Y₃PdIn₅ (#157), neutral point defect Inᵢ, 27-atom cell / PBEsol (remark: doubtful: a label or description may not fit the structure that was computed) / density of states within about 0.4 eV of the Fermi energy 0.416 states/eV per atom
Ba2Sr3Al5Sn (P-6m2), Ga substituting for Al (3-fold site), 1 in 20 / PBEsol (remark: doubtful) / density of states within about 0.4 eV of the Fermi energy 0.416 states/eV per atom